Computed values

Within HSE06 hybrid DFT, As1 Ga2 In4 P5 [P3m1] (+4.5% uniaxial deformation along [1-100], cell otherwise fixed) is found to have a mean distance to the nearest neighbour of 2.504 Å, a shortest distance from Ga to its first shell of neighbours of 2.379 Å and a longest distance from Ga to its first shell of neighbours of 2.569 Å.
InGa4AsPSb3 [P1] (on the lattice of InAl4AsPSb3) was studied in r2SCAN meta-GGA, where its mean distance to the nearest neighbour equals 2.537 Å and its mean distance from the Ga site to its 4 nearest neighbours equals 2.563 Å.
Within HSE06 hybrid DFT, Br2 Cl4 S1 Tl2 [I4/mmm] (cell parameters taken from Tl2SeCl4Br2) is found to have a mean distance to the nearest neighbour of 2.632 Å and a mean distance from the S site to its 6 nearest neighbours of 2.363 Å.
Within r2SCAN+rVV10, TiSnS2Se2 [C2/m] (+1.6% biaxial strain in the (100) plane, other dimensions held) is found to have a mean distance to the nearest neighbour of 2.528 Å, a shortest distance from Ti to its first shell of neighbours of 2.476 Å and a longest distance from Ti to its first shell of neighbours of 2.583 Å.
Within r2SCAN meta-GGA, B2 PdAl [Pm-3m] (cell parameters taken from PdGa) is found to have a mean distance to the nearest neighbour of 2.665 Å and a mean distance from the Al site to its 8 nearest neighbours of 2.665 Å.
Bi6 Ge1 Te10 [R-3m] ((0001) biaxial strain, ε∥ = -3.6%, ε⊥ = 0) was studied in r2SCAN+D3(BJ), where its mean distance to the nearest neighbour equals 3.022 Å, its shortest distance from Bi to its first shell of neighbours equals 3.014 Å and its longest distance from Bi to its first shell of neighbours equals 3.216 Å.
full-Heusler ZrCo2Ga [Fm-3m] (+2% biaxial strain in the (001) plane, other dimensions held) was studied in DFT (PBEsol), where its mean distance to the nearest neighbour equals 2.623 Å, its shortest distance from Co to its first shell of neighbours equals 2.623 Å and its longest distance from Co to its first shell of neighbours equals 2.623 Å.
Within r2SCAN meta-GGA, Co1 Cu5 Pt1 [R3m] (cell parameters taken from CoPtNi5) is found to have a mean distance to the nearest neighbour of 2.479 Å and a mean distance from the Cu site to its 12 nearest neighbours of 2.529 Å.